Q: What does CHGNet 0.3.0 (machine-learned potential) give for CuGaW2O8 (space group P2) (remark: without LO-TO splitting)?
A: The highest Γ-point phonon frequency is 756 cm-1.

Task: estimate the SevenNet-l3i5 (machine-learned potential) result for Ga<sub>2</sub>InO<sub>6</sub>Y (space group Cm, #8) (remark: without LO-TO splitting).
Answer: highest Γ-point phonon frequency 652 cm-1